{"compound": "hexagonal KInO2", "space_group": "P6_3/mmc", "method": "HSE06", "remark": "without LO-TO splitting", "highest zone-center phonon frequency [cm⁻¹]": 522}
{"compound": "trigonal SnMo3S6Te2", "space_group": "P3m1", "method": "r2SCAN+D3(BJ)", "remark": "without LO-TO splitting", "highest zone-center phonon frequency [cm⁻¹]": 433}
{"compound": "rhombohedral ordered Sr0.5Ca1.5Ag3Al", "space_group": "R3m", "method": "PET-MAD-S 1.6 (machine-learned potential)", "remark": "without LO-TO splitting", "highest zone-center phonon frequency [cm⁻¹]": 219}
{"compound": "orthorhombic ordered Zn0.75Cd0.25S", "space_group": "Amm2", "method": "HSE06", "remark": "without LO-TO splitting", "highest zone-center phonon frequency [cm⁻¹]": 346}
{"compound": "trigonal CaBi2O6", "space_group": "P-31m", "system": "(0001) biaxial strain, ε = -1%", "method": "HSE06", "remark": "without LO-TO splitting", "highest zone-center phonon frequency [cm⁻¹]": 606}
{"compound": "tetragonal RbNa2SbO4", "space_group": "I-42m", "method": "PBEsol", "remark": "without LO-TO splitting", "highest zone-center phonon frequency [cm⁻¹]": 707}
{"compound": "TiNbRu3Ga", "space_group": "Amm2", "system": "+3% uniaxial strain along [001], other dimensions held", "method": "PET-OMat-S (machine-learned potential)", "remark": "without LO-TO splitting", "highest zone-center phonon frequency [cm⁻¹]": 246}
{"compound": "tetragonal MnBeZn2O4", "space_group": "I-42m", "system": "uniaxial strain ∥ [110]: -1.6%", "method": "r2SCAN", "remark": "without LO-TO splitting", "highest zone-center phonon frequency [cm⁻¹]": 672}
{"compound": "tetragonal MgAg2SnSe4", "space_group": "I-42m", "system": "(100) biaxial strain, ε = -0.5%", "method": "PBEsol", "remark": "without LO-TO splitting", "highest zone-center phonon frequency [cm⁻¹]": 273}
{"compound": "Ba2LaRuO6", "space_group": "P-1", "system": "at 16 GPa", "method": "HSE06", "remark": "not the ground state; without LO-TO splitting", "highest zone-center phonon frequency [cm⁻¹]": 848}
{"compound": "tetragonal Y3Hg2Ga", "space_group": "P4/mmm", "system": "keeping the Y3Au2Ga lattice", "method": "PBEsol", "remark": "without LO-TO splitting", "highest zone-center phonon frequency [cm⁻¹]": 172}
{"compound": "cubic Rb2CsRhF6", "space_group": "Fm-3m", "method": "HSE06", "remark": "without LO-TO splitting", "highest zone-center phonon frequency [cm⁻¹]": 557}
{"compound": "tetragonal ZnSeO4", "space_group": "I4_1/a", "method": "LDA", "remark": "without LO-TO splitting", "highest zone-center phonon frequency [cm⁻¹]": 800}
{"compound": "tetragonal Hf2Si", "space_group": "I4/mcm", "system": "uniaxial strain ∥ [110]: -1%", "method": "HSE06", "remark": "without LO-TO splitting", "highest zone-center phonon frequency [cm⁻¹]": 355}
{"compound": "GdCuO2", "space_group": "P63/mmc", "system": "at 4.5 GPa", "method": "r2SCAN", "remark": "without LO-TO splitting", "highest zone-center phonon frequency [cm⁻¹]": 756}
{"compound": "trigonal BaSr2MgSi2O8", "space_group": "P-3m1", "system": "keeping the BaCa2MgSi2O8 lattice", "method": "SevenNet-l3i5 (machine-learned potential)", "remark": "without LO-TO splitting", "highest zone-center phonon frequency [cm⁻¹]": 1012}